Computed values

Ba4AgZn [P4/mmm] by r2SCAN meta-GGA -> room-temperature resistivity 74.3 μΩ cm